Relaxed structures from a DFT study of F on O's site next to Si on Y's site in Y2O3 (Ia-3)

They can include metastable forms and reference structures, such as a clean host or a free molecule. Learned potentials proposed many of the starting structures, and made any amorphous part.

A periodic cell (FO95SiY63, charge +2), relaxed in HSE06:
160
Lattice="0 -10.5872 -10.5872 10.5872 0 10.5872 -10.5872 -10.5872 0" pbc="T T T"
O -1.626 -11.861 -9.433
O -4.171 -14.267 -9.311
O -6.566 -17.043 -8.978
Y -2.65 -13.247 -7.991
Y -7.946 -18.536 -7.937
Y -4.946 -15.908 -7.946
Y -0.37 -10.587 -7.94
O -4.286 -11.585 -6.995
O -6.546 -14.697 -6.92
O 1.249 -9.429 -6.905
O -6.46 -19.565 -6.56
O -4.125 -17.477 -6.559
O -1.255 -12.186 -6.571
O -9.004 -17.139 -6.454
O -3.674 -14.573 -6.448
O -1.628 -9.32 -6.444
Y -5.253 -13.311 -5.605
Y -0.003 -7.944 -5.634
Y -2.627 -16.237 -5.287
Y -7.937 -15.543 -5.296
Y -2.655 -10.912 -5.273
Y 2.642 -10.24 -5.294
Y -5.292 -18.532 -4.945
Y -0.006 -13.233 -4.948
O -3.69 -19.908 -4.116
O -6.896 -17.153 -4.144
O -1.599 -14.613 -4.131
O -4.128 -12.194 -4.064
O 1.604 -11.859 -4.126
O -3.677 -9.313 -4.118
O -1.148 -17.498 -4.024
O -6.434 -14.284 -4.037
O 1.159 -8.975 -4.033
O -1.169 -6.892 -4.026
O -4.013 -17.044 -3.688
O -9.309 -14.717 -3.712
O 1.275 -14.709 -3.675
O -1.287 -11.732 -3.708
O 4.022 -9.443 -3.674
Y 0.342 -10.585 -2.65
Y -0.336 -5.295 -2.652
Y -2.646 -18.529 -2.641
Y -5.626 -15.883 -2.647
Y -0.339 -15.883 -2.645
Y -7.939 -13.235 -2.644
Y -2.635 -13.242 -2.638
Y 2.642 -13.22 -2.618
Y -4.946 -10.593 -2.643
Y 5.636 -10.585 -2.639
Y -2.636 -7.941 -2.627
Y 2.644 -7.941 -2.646
O -1.282 -20.041 -1.586
O 1.276 -17.055 -1.609
O -4.015 -14.723 -1.603
O -6.567 -11.733 -1.622
O -1.284 -9.427 -1.602
O 1.272 -6.45 -1.602
O 4.045 -11.741 -1.475
O -1.154 -14.279 -1.265
O -9.429 -12.197 -1.28
O 1.163 -12.176 -1.259
O -4.149 -8.988 -1.274
O 4.146 -6.867 -1.284
O -1.161 -3.697 -1.274
O -1.597 -17.159 -1.157
O -6.9 -14.599 -1.168
O -3.691 -11.855 -1.175
O 6.919 -11.872 -1.17
O 1.562 -9.331 -1.198
O 6.458 -9 -1.224
O -1.604 -6.559 -1.158
O 3.713 -14.588 -1.111
Y 5.36 -13.229 -0.354
Y 0.001 -7.945 -0.351
Y -0.013 -18.534 -0.339
Y -5.292 -13.235 -0.347
Y 2.655 -16.242 -0.004
Y -2.644 -15.551 0.006
Y -7.943 -10.933 0.002
Y 2.655 -10.828 0.027
Y 7.923 -10.264 -0.014
Y -2.645 -10.245 0.003
Y 2.644 -5.627 -0.005
Y -2.641 -4.959 -0.01
Y 0.007 -13.225 0.336
Y -5.294 -7.95 0.348
Y 5.23 -7.923 0.318
Y 0.003 -2.646 0.337
O 3.49 -9.059 0.89
O 1.65 -14.595 1.173
O -1.577 -11.854 1.158
O -6.905 -9.316 1.16
O -3.687 -6.561 1.158
O 6.898 -6.618 1.174
O 1.589 -4.022 1.155
O 1.143 -17.484 1.269
O -4.127 -14.286 1.265
O -6.458 -12.191 1.264
O -1.146 -8.989 1.274
O 9.331 -8.992 1.278
O 1.158 -6.902 1.278
O -1.257 -14.723 1.6
O 1.333 -11.755 1.62
O -4.02 -9.426 1.605
O 4.02 -6.417 1.625
O -1.298 -4.122 1.615
O 1.249 -1.153 1.602
O 4.407 -11.682 1.718
O 6.323 -9.654 1.752
Y 2.641 -7.965 2.543
Y 0.335 -15.891 2.641
Y 2.622 -13.272 2.633
Y -2.643 -13.233 2.646
Y -5.641 -10.588 2.648
Y -0.333 -10.59 2.647
Y -2.636 -7.946 2.646
Y 5.631 -5.277 2.645
Y 2.644 -2.64 2.647
Si 5.285 -10.605 2.662
Y 7.913 -7.935 2.689
Y 0.355 -5.293 2.654
O -4.019 -11.746 3.689
O 4.422 -9.598 3.688
O 1.329 -9.434 3.693
O -1.257 -6.453 3.691
O 9.281 -6.467 3.674
O 4.022 -4.12 3.696
O 1.19 -14.245 3.991
O -1.149 -12.191 4.017
O 6.403 -6.918 4.024
O 1.148 -3.682 4.027
O -1.576 -9.321 4.131
O 1.639 -6.576 4.118
O 6.9 -4.026 4.136
O 3.686 -1.265 4.132
F 3.468 -12.134 4.443
Y 0.018 -7.931 4.937
Y 5.29 -2.639 4.951
Y -2.647 -10.928 5.291
Y 2.612 -10.249 5.314
Y 7.937 -5.631 5.299
Y 2.651 -4.942 5.292
Y -0.002 -13.228 5.632
Y 5.355 -7.95 5.652
O 1.603 -11.834 6.444
O 3.711 -6.59 6.419
O 8.988 -4.027 6.44
O 1.186 -8.996 6.546
O 4.133 -3.686 6.584
O 6.448 -1.599 6.572
O 4.035 -9.43 6.797
O -1.264 -11.752 6.889
O 6.545 -6.478 6.886
Y 0.341 -10.589 7.947
Y 2.649 -7.939 7.936
Y 4.94 -5.289 7.939
Y 7.954 -2.646 7.919
O 6.55 -4.11 8.995
O 4.132 -6.897 9.308
O 1.601 -9.316 9.419

A periodic cell (FO95SiY63), relaxed in HSE06:
160
Lattice="0 -10.5872 -10.5872 10.5872 0 10.5872 -10.5872 -10.5872 0" pbc="T T T"
O -1.577 -11.895 -9.452
O -4.133 -14.295 -9.312
O -6.565 -17.04 -8.99
Y -2.619 -13.295 -7.962
Y -0.305 -10.616 -7.953
Y -7.937 -18.527 -7.946
Y -4.949 -15.888 -7.942
O -4.012 -11.895 -6.978
O -6.564 -14.708 -6.9
O 1.309 -9.442 -6.914
O -6.441 -19.569 -6.569
O -4.129 -17.498 -6.568
O -1.187 -12.189 -6.579
O -8.98 -17.144 -6.457
O -3.685 -14.647 -6.452
O -1.484 -9.353 -6.437
Y -5.287 -13.247 -5.651
Y 0.019 -7.94 -5.641
Y -2.725 -10.896 -5.443
Y -2.646 -16.23 -5.291
Y -7.939 -15.532 -5.295
Y 2.655 -10.241 -5.293
Y -5.292 -18.527 -4.95
Y -0.044 -13.187 -4.933
O -4.036 -9.043 -4.366
O -3.684 -19.906 -4.153
O -6.9 -17.149 -4.132
O -1.629 -14.584 -4.13
O -4.159 -12.089 -4.064
O 1.591 -11.843 -4.129
O -1.155 -17.461 -4.021
O -6.439 -14.276 -4.022
O 1.177 -8.975 -4.021
O -1.156 -6.929 -4.025
O -4.026 -17.039 -3.694
O -9.308 -14.729 -3.686
O 1.239 -14.68 -3.681
O -1.313 -11.685 -3.719
O 4.028 -9.424 -3.692
Y -2.647 -18.526 -2.658
Y -2.67 -13.185 -2.66
Y 0.326 -10.562 -2.652
Y 5.642 -10.584 -2.657
Y -5.037 -10.544 -2.665
Y -2.731 -7.848 -2.662
Y -0.346 -5.305 -2.655
Y -5.639 -15.884 -2.644
Y -0.364 -15.859 -2.634
Y -7.93 -13.234 -2.65
Y 2.636 -13.21 -2.626
Y 2.652 -7.941 -2.645
O -1.266 -20 -1.621
O 1.242 -17.028 -1.574
O -4.026 -14.714 -1.604
O -6.544 -11.794 -1.566
O 4.018 -11.719 -1.588
O -1.291 -9.4 -1.623
O 1.268 -6.45 -1.589
O -1.185 -14.251 -1.264
O -9.42 -12.197 -1.278
O 1.153 -12.169 -1.258
O -4.15 -8.978 -1.307
O 6.452 -8.973 -1.309
O 4.142 -6.908 -1.261
O -1.165 -3.701 -1.289
O -6.902 -14.626 -1.158
O 6.9 -11.857 -1.186
O -3.703 -11.845 -1.165
O -1.615 -6.57 -1.164
O -1.636 -17.142 -1.15
O 3.678 -14.584 -1.14
O 1.609 -9.306 -1.144
Y -0.027 -18.511 -0.325
Y -5.289 -13.241 -0.344
Y 5.29 -13.208 -0.322
Y -0.009 -7.941 -0.349
Y 2.633 -16.209 0.008
Y -2.66 -15.539 0.016
Y -7.929 -10.943 -0.005
Y 2.656 -10.907 0.035
Y 7.966 -10.279 -0.046
Y -2.65 -10.235 -0.023
Y 2.66 -5.654 0.005
Y -2.66 -4.954 -0.017
Y 5.315 -7.958 0.344
Y -5.296 -7.937 0.34
Y 0.013 -2.672 0.322
Y -0.005 -13.223 0.351
O -6.891 -9.318 1.149
O 1.597 -14.597 1.177
O -1.609 -11.847 1.168
O -3.69 -6.572 1.153
O 6.896 -6.594 1.245
O 1.617 -4.04 1.164
O 1.147 -17.477 1.285
O -4.156 -14.308 1.296
O -6.441 -12.191 1.281
O 4.141 -12.175 1.292
O 3.713 -9.301 1.266
O -1.152 -8.982 1.27
O 9.435 -9.026 1.279
O 1.191 -6.924 1.307
O 6.579 -9.489 1.46
O -1.279 -14.718 1.604
O 1.271 -11.732 1.613
O -4.021 -9.428 1.591
O 4.043 -6.452 1.621
O -1.249 -4.182 1.569
O 1.289 -1.182 1.587
Y -2.645 -13.238 2.65
Y -5.631 -10.584 2.646
Y -2.643 -7.942 2.643
Y 0.35 -5.3 2.641
Y 2.66 -2.64 2.628
Y 0.323 -15.885 2.66
Y 2.652 -13.205 2.661
Y -0.33 -10.572 2.654
Y 5.057 -10.582 2.68
Y 7.941 -8.078 2.668
Y 2.675 -7.894 2.7
Y 5.637 -5.313 2.677
O -4.022 -11.761 3.689
O 1.33 -9.401 3.71
O -1.261 -6.452 3.686
O 9.271 -6.487 3.687
O 4.011 -4.135 3.684
O 1.16 -14.273 4.028
O -1.156 -12.19 4.02
O 1.14 -3.657 4.025
O -1.584 -9.316 4.138
O 6.885 -4.069 4.137
O 3.694 -1.278 4.14
O 3.727 -11.8 4.154
O 6.337 -7.038 4.234
O 1.62 -6.527 4.176
O 4.3 -8.82 4.298
Si 5.945 -8.627 4.684
Y 5.294 -2.656 4.947
Y 0.006 -7.931 4.961
Y -2.642 -10.937 5.292
Y 2.582 -4.849 5.269
Y 2.671 -10.227 5.385
Y 7.924 -5.646 5.357
Y 0.004 -13.235 5.638
O 1.59 -11.862 6.446
O 9.006 -4.025 6.435
O 1.114 -8.961 6.59
F 3.442 -6.44 6.609
O 4.12 -3.709 6.56
O 6.447 -1.615 6.551
O -1.28 -11.749 6.905
O 6.732 -6.169 7.111
O 3.767 -9.639 7.159
Y 0.337 -10.593 7.943
Y 7.926 -2.667 7.928
Y 2.623 -8.017 8.026
Y 4.984 -5.263 7.978
O 6.53 -4.077 9.037
O 4.131 -6.886 9.311
O 1.563 -9.317 9.485

A periodic cell (FO95SiY63, charge -1, net moment 1 μB), relaxed in HSE06:
160
Lattice="0 -10.5872 -10.5872 10.5872 0 10.5872 -10.5872 -10.5872 0" pbc="T T T"
O -1.621 -11.866 -9.432
O -4.146 -14.292 -9.315
O -6.561 -17.009 -8.981
Y -7.927 -18.578 -7.95
Y -4.95 -15.898 -7.929
Y -2.652 -13.243 -7.939
Y -0.371 -10.576 -7.939
O -6.561 -14.727 -6.889
O -4.023 -11.746 -6.907
O 1.22 -9.428 -6.909
O -1.16 -12.194 -6.563
O -4.111 -17.472 -6.542
O -1.633 -9.307 -6.453
O -6.644 -19.315 -6.403
O -9.032 -17.119 -6.449
O -3.684 -14.609 -6.442
Y -5.296 -13.237 -5.642
Y -0.001 -7.931 -5.642
Y -2.644 -16.228 -5.279
Y -7.95 -15.538 -5.291
Y -2.65 -10.931 -5.299
Y 2.685 -10.21 -5.349
Y -5.323 -18.514 -4.942
Y 0.009 -13.216 -4.933
O -3.674 -19.898 -4.128
O -6.907 -17.113 -4.091
O -1.573 -14.62 -4.147
O 1.568 -11.839 -4.094
O -3.687 -9.311 -4.123
O -1.148 -17.495 -4.02
O -6.454 -14.254 -4.023
O -4.134 -12.193 -4.045
O 1.151 -8.959 -4.019
O -1.18 -6.885 -4.023
O -4.006 -17.011 -3.664
O -9.322 -14.707 -3.681
O 1.289 -14.722 -3.683
O -1.274 -11.738 -3.7
O 4.031 -9.425 -3.644
Y -0.323 -15.893 -2.652
Y -2.621 -13.247 -2.686
Y 2.657 -13.211 -2.67
Y 0.357 -10.576 -2.657
Y 5.643 -10.579 -2.656
Y -2.65 -18.526 -2.647
Y -5.648 -15.868 -2.637
Y -7.924 -13.229 -2.622
Y -4.928 -10.588 -2.646
Y -2.649 -7.937 -2.632
Y 2.644 -7.934 -2.645
Y -0.35 -5.29 -2.646
O -1.284 -20.027 -1.61
O 1.284 -17.061 -1.613
O -4.005 -14.699 -1.604
O 4.038 -11.75 -1.605
O -6.527 -11.717 -1.553
O -1.277 -9.43 -1.603
O 1.261 -6.44 -1.59
O -1.136 -14.292 -1.288
O -9.435 -12.195 -1.268
O 1.18 -12.19 -1.269
O -3.609 -11.859 -1.262
O 6.449 -8.983 -1.268
O 4.132 -6.895 -1.257
O -1.175 -3.688 -1.271
O -1.589 -17.161 -1.164
O -6.878 -14.619 -1.185
O 3.683 -14.61 -1.163
O 6.899 -11.864 -1.174
O -4.131 -9.006 -1.218
O -1.609 -6.563 -1.155
O 1.602 -9.315 -1.149
Y -5.177 -13.203 -0.356
Y 5.29 -13.241 -0.35
Y 0.005 -18.536 -0.344
Y -0.006 -7.947 -0.342
Y 2.646 -16.237 0.011
Y -2.63 -15.558 -0.014
Y -7.955 -10.893 0.022
Y 2.657 -10.934 -0.005
Y -2.642 -10.298 -0.002
Y 7.933 -10.244 -0.004
Y 2.647 -5.61 0.007
Y -2.661 -4.96 0.006
Y 0.037 -13.246 0.325
Y 5.287 -7.939 0.343
Y -0.004 -2.652 0.349
Y -5.356 -7.963 0.363
O -7.077 -9.147 0.934
F -6.912 -12.797 0.957
O -1.506 -11.858 1.122
O 6.899 -6.578 1.148
O 1.621 -14.609 1.164
O -4.139 -14.344 1.239
O 3.691 -9.321 1.161
O -3.683 -6.6 1.178
O 1.53 -4.056 1.183
O 1.116 -17.448 1.256
O 4.15 -12.193 1.267
O -1.183 -8.989 1.277
O 9.412 -8.98 1.263
O 1.156 -6.924 1.275
O -1.278 -14.711 1.581
O 1.301 -11.744 1.609
O 6.559 -9.431 1.605
O 4.018 -6.456 1.605
O -1.297 -4.152 1.609
O 1.25 -1.141 1.624
O -4.027 -9.491 1.768
Si -4.768 -10.974 2.158
Y -2.666 -13.211 2.545
Y 0.341 -15.88 2.649
Y 2.658 -13.239 2.646
Y -0.33 -10.593 2.641
Y 4.949 -10.589 2.645
Y 2.651 -7.944 2.643
Y 7.931 -7.933 2.645
Y 0.33 -5.318 2.639
Y 5.626 -5.287 2.641
Y -2.63 -7.92 2.688
Y 2.535 -2.634 2.778
O -4.049 -11.572 3.596
O 1.282 -9.438 3.691
O -1.267 -6.466 3.705
O 9.289 -6.435 3.684
O 3.994 -4.155 3.678
O 1.16 -14.251 4.022
O -1.196 -12.187 4.004
O 4.144 -8.983 4.026
O 6.438 -6.88 4.025
O 1.105 -3.737 4.048
O 3.693 -11.856 4.133
O -1.578 -9.317 4.147
O 1.611 -6.577 4.137
O 6.882 -3.964 4.099
O 3.499 -1.443 4.332
Y 5.221 -2.614 4.933
Y 0.018 -7.947 4.959
Y -2.639 -10.906 5.3
Y 2.656 -10.245 5.296
Y 7.925 -5.612 5.28
Y 2.647 -4.967 5.304
Y -0.004 -13.228 5.629
Y 5.296 -7.938 5.644
O 8.98 -4.016 6.445
O 1.606 -11.856 6.452
O 3.683 -6.578 6.46
O 6.45 -1.591 6.516
O 1.173 -8.987 6.563
O 4.155 -3.705 6.556
O -1.281 -11.743 6.885
O 4.034 -9.437 6.899
O 6.56 -6.448 6.897
Y 0.341 -10.596 7.938
Y 4.944 -5.295 7.944
Y 7.93 -2.65 7.927
Y 2.66 -7.965 7.962
O 6.561 -4.137 8.978
O 4.155 -6.895 9.317
O 1.561 -9.353 9.394

A periodic cell (FO95SiY63, charge +2), relaxed in DD-r2SCAN (26.7% exact exchange):
160
Lattice="0 -10.5661 -10.5661 10.5661 0 10.5661 -10.5661 -10.5661 0" pbc="T T T"
O -1.625 -11.836 -9.413
O -4.165 -14.237 -9.29
O -6.554 -17.008 -8.96
Y -2.647 -13.218 -7.972
Y -7.932 -18.498 -7.922
Y -4.938 -15.876 -7.929
Y -0.367 -10.566 -7.925
O -4.28 -11.559 -6.984
O -6.532 -14.665 -6.907
O 1.245 -9.41 -6.891
O -1.253 -12.162 -6.557
O -6.448 -19.525 -6.548
O -4.117 -17.443 -6.545
O -8.986 -17.103 -6.441
O -3.667 -14.543 -6.435
O -1.627 -9.301 -6.433
Y -5.244 -13.281 -5.593
Y -0.005 -7.926 -5.622
Y -2.622 -16.203 -5.277
Y -7.922 -15.512 -5.287
Y -2.653 -10.888 -5.265
Y 2.636 -10.221 -5.284
Y -5.282 -18.495 -4.937
Y -0.007 -13.205 -4.94
O -3.683 -19.869 -4.108
O -6.883 -17.117 -4.136
O -1.597 -14.584 -4.124
O -4.121 -12.168 -4.056
O 1.6 -11.834 -4.119
O -3.673 -9.294 -4.112
O -1.145 -17.463 -4.016
O -6.424 -14.252 -4.03
O 1.155 -8.956 -4.025
O -1.169 -6.879 -4.019
O -4.006 -17.009 -3.681
O -9.293 -14.689 -3.705
O 1.272 -14.679 -3.668
O -1.286 -11.708 -3.702
O 4.013 -9.423 -3.667
Y -2.641 -18.492 -2.636
Y -5.615 -15.85 -2.642
Y -0.337 -15.851 -2.64
Y -7.925 -13.209 -2.64
Y -2.63 -13.214 -2.633
Y 2.637 -13.193 -2.614
Y -4.939 -10.571 -2.639
Y 0.337 -10.563 -2.646
Y 5.622 -10.564 -2.633
Y -2.634 -7.924 -2.624
Y 2.638 -7.924 -2.64
Y -0.335 -5.284 -2.647
O -1.28 -20.001 -1.583
O 1.272 -17.021 -1.607
O -4.008 -14.693 -1.602
O -6.555 -11.709 -1.62
O -1.282 -9.407 -1.6
O 1.268 -6.437 -1.599
O 4.036 -11.716 -1.474
O -1.152 -14.249 -1.262
O -9.412 -12.173 -1.278
O 1.162 -12.15 -1.255
O -4.142 -8.969 -1.272
O 4.137 -6.855 -1.282
O -1.161 -3.688 -1.272
O -1.594 -17.124 -1.156
O -6.887 -14.57 -1.166
O -3.685 -11.831 -1.173
O 6.903 -11.847 -1.166
O 1.559 -9.311 -1.195
O 6.445 -8.981 -1.222
O -1.603 -6.545 -1.157
O 3.704 -14.557 -1.107
Y -0.014 -18.498 -0.337
Y -5.282 -13.208 -0.345
Y 5.344 -13.198 -0.346
Y 0.001 -7.928 -0.348
Y 2.648 -16.207 -0.004
Y -2.639 -15.521 0.005
Y -7.928 -10.909 0.001
Y 2.648 -10.804 0.027
Y -2.641 -10.225 0.002
Y 7.906 -10.244 -0.012
Y 2.639 -5.616 -0.004
Y -2.638 -4.949 -0.009
Y 0.008 -13.199 0.333
Y -5.284 -7.933 0.346
Y 5.222 -7.908 0.316
Y 0.001 -2.641 0.335
O 3.487 -9.044 0.892
O 1.646 -14.565 1.17
O -1.575 -11.829 1.155
O -6.893 -9.297 1.157
O 6.884 -6.604 1.169
O -3.68 -6.548 1.157
O 1.586 -4.014 1.152
O 1.14 -17.448 1.266
O -4.119 -14.256 1.26
O -6.446 -12.167 1.261
O -1.145 -8.97 1.271
O 9.312 -8.973 1.275
O 1.156 -6.89 1.276
O -1.255 -14.692 1.596
O 1.33 -11.731 1.617
O -4.013 -9.407 1.602
O 4.013 -6.404 1.622
O -1.296 -4.113 1.612
O 1.245 -1.15 1.599
O 4.402 -11.657 1.716
O 6.308 -9.636 1.751
Y 2.639 -7.95 2.543
Y 0.333 -15.857 2.636
Y -2.639 -13.206 2.639
Y 2.623 -13.24 2.625
Y -5.63 -10.566 2.642
Y -0.331 -10.568 2.641
Y -2.631 -7.931 2.641
Y 0.351 -5.283 2.647
Y 5.618 -5.265 2.638
Y 2.638 -2.635 2.641
Si 5.276 -10.584 2.656
Y 7.896 -7.921 2.681
O -4.013 -11.722 3.681
O 4.416 -9.583 3.678
O 1.327 -9.416 3.684
O 9.262 -6.454 3.665
O -1.255 -6.441 3.683
O 4.014 -4.112 3.688
O 1.19 -14.213 3.983
O -1.148 -12.167 4.008
O 6.388 -6.905 4.013
O 1.145 -3.675 4.019
O -1.573 -9.303 4.123
O 1.638 -6.564 4.11
O 6.885 -4.017 4.127
O 3.677 -1.262 4.123
F 3.466 -12.107 4.426
Y 0.018 -7.916 4.929
Y 5.278 -2.634 4.942
Y -2.642 -10.905 5.28
Y 2.609 -10.233 5.299
Y 7.919 -5.619 5.287
Y 2.645 -4.934 5.281
Y -0.002 -13.203 5.618
Y 5.34 -7.938 5.633
O 1.602 -11.813 6.427
O 3.702 -6.578 6.405
O 8.968 -4.019 6.427
O 1.184 -8.98 6.53
O 4.124 -3.678 6.571
O 6.433 -1.595 6.558
O 4.026 -9.413 6.782
O -1.262 -11.729 6.875
O 6.529 -6.465 6.87
Y 0.338 -10.568 7.929
Y 2.644 -7.924 7.918
Y 4.932 -5.279 7.923
Y 7.936 -2.641 7.904
O 6.534 -4.101 8.978
O 4.124 -6.883 9.289
O 1.597 -9.298 9.399

A periodic cell (FO95SiY63), relaxed in DD-r2SCAN (26.7% exact exchange):
160
Lattice="0 -10.5661 -10.5661 10.5661 0 10.5661 -10.5661 -10.5661 0" pbc="T T T"
O -1.576 -11.871 -9.432
O -4.127 -14.266 -9.293
O -6.554 -17.006 -8.971
Y -7.924 -18.49 -7.93
Y -4.943 -15.856 -7.925
Y -2.615 -13.268 -7.945
Y -0.305 -10.595 -7.936
O -4.006 -11.872 -6.964
O -6.554 -14.678 -6.886
O 1.304 -9.423 -6.9
O -6.431 -19.529 -6.554
O -4.123 -17.463 -6.553
O -1.187 -12.165 -6.565
O -8.964 -17.109 -6.443
O -3.68 -14.618 -6.438
O -1.484 -9.334 -6.423
Y -5.278 -13.22 -5.637
Y 0.018 -7.924 -5.627
Y -2.723 -10.87 -5.428
Y -2.643 -16.195 -5.279
Y -7.926 -15.502 -5.283
Y 2.648 -10.222 -5.281
Y -5.284 -18.489 -4.94
Y -0.046 -13.16 -4.925
O -4.038 -9.018 -4.355
O -3.679 -19.866 -4.143
O -6.889 -17.114 -4.123
O -1.629 -14.554 -4.121
O -4.153 -12.063 -4.055
O 1.585 -11.819 -4.12
O -1.155 -17.426 -4.012
O -6.428 -14.247 -4.013
O 1.173 -8.957 -4.012
O -1.156 -6.917 -4.017
O -4.021 -17.004 -3.684
O -9.292 -14.699 -3.677
O 1.235 -14.651 -3.672
O -1.315 -11.658 -3.712
O 4.018 -9.405 -3.683
Y -2.643 -18.489 -2.652
Y -2.668 -13.159 -2.653
Y 5.627 -10.564 -2.65
Y -5.029 -10.522 -2.657
Y -2.729 -7.837 -2.658
Y -5.628 -15.851 -2.638
Y -0.364 -15.826 -2.628
Y -7.916 -13.206 -2.644
Y 2.629 -13.183 -2.619
Y 0.321 -10.54 -2.646
Y 2.644 -7.924 -2.638
Y -0.347 -5.295 -2.649
O -1.265 -19.959 -1.618
O 1.238 -16.993 -1.572
O -4.02 -14.684 -1.599
O -6.533 -11.77 -1.562
O 4.008 -11.694 -1.583
O -1.292 -9.379 -1.621
O 1.264 -6.437 -1.585
O -1.186 -14.221 -1.26
O -9.403 -12.173 -1.274
O 1.148 -12.143 -1.254
O -4.143 -8.96 -1.301
O 6.438 -8.955 -1.305
O 4.132 -6.894 -1.257
O -1.165 -3.693 -1.286
O -6.89 -14.596 -1.154
O -3.698 -11.82 -1.162
O 6.884 -11.834 -1.183
O -1.614 -6.557 -1.162
O -1.635 -17.107 -1.147
O 3.668 -14.554 -1.136
O 1.603 -9.287 -1.14
Y -0.03 -18.474 -0.321
Y -5.281 -13.214 -0.339
Y 5.278 -13.18 -0.318
Y -0.012 -7.923 -0.345
Y 2.626 -16.173 0.01
Y -2.658 -15.51 0.018
Y -7.915 -10.919 -0.004
Y 2.648 -10.882 0.037
Y 7.949 -10.26 -0.046
Y -2.647 -10.215 -0.021
Y 2.653 -5.641 0.007
Y -2.658 -4.946 -0.017
Y -5.288 -7.921 0.339
Y 5.302 -7.942 0.342
Y 0.011 -2.668 0.32
Y -0.008 -13.196 0.35
O -6.88 -9.299 1.148
O 1.591 -14.567 1.177
O -1.609 -11.823 1.167
O -3.685 -6.558 1.152
O 6.882 -6.582 1.246
O 1.613 -4.032 1.164
O 1.142 -17.442 1.283
O -4.15 -14.28 1.295
O -6.43 -12.166 1.28
O 4.131 -12.149 1.292
O 3.703 -9.282 1.267
O -1.153 -8.963 1.268
O 9.413 -9.007 1.278
O 1.187 -6.911 1.306
O 6.563 -9.471 1.458
O -1.279 -14.688 1.602
O 1.266 -11.708 1.611
O -4.015 -9.409 1.591
O 4.034 -6.441 1.62
O -1.248 -4.174 1.567
O 1.284 -1.18 1.585
Y -2.643 -13.212 2.646
Y -5.621 -10.563 2.643
Y -2.64 -7.925 2.64
Y 0.346 -5.289 2.638
Y 2.652 -2.635 2.625
Y 0.318 -15.852 2.656
Y 2.644 -13.177 2.658
Y -0.33 -10.551 2.651
Y 5.047 -10.56 2.677
Y 7.921 -8.062 2.665
Y 2.671 -7.879 2.7
Y 5.623 -5.305 2.676
O -4.017 -11.737 3.683
O 1.325 -9.382 3.704
O 9.248 -6.475 3.68
O -1.261 -6.439 3.68
O 4.001 -4.128 3.679
O 1.156 -14.244 4.021
O -1.156 -12.166 4.013
O 1.136 -3.65 4.018
O 3.718 -11.773 4.147
O -1.585 -9.297 4.131
O 6.87 -4.06 4.13
O 3.684 -1.275 4.134
O 6.319 -7.027 4.231
O 1.616 -6.515 4.172
O 4.287 -8.793 4.298
Si 5.923 -8.604 4.683
Y 5.282 -2.65 4.94
Y 0.002 -7.915 4.955
Y -2.639 -10.913 5.283
Y 7.905 -5.635 5.346
Y 2.576 -4.843 5.262
Y 2.664 -10.205 5.374
Y 0.001 -13.208 5.627
O 1.586 -11.837 6.434
O 8.985 -4.017 6.422
O 4.109 -3.701 6.548
O 6.432 -1.611 6.539
O 1.11 -8.941 6.577
F 3.439 -6.424 6.6
O -1.28 -11.725 6.894
O 3.757 -9.617 7.146
O 6.715 -6.157 7.096
Y 0.334 -10.571 7.929
Y 7.908 -2.663 7.912
Y 2.616 -7.996 8.009
Y 4.971 -5.254 7.963
O 6.514 -4.068 9.02
O 4.12 -6.871 9.295
O 1.558 -9.298 9.467
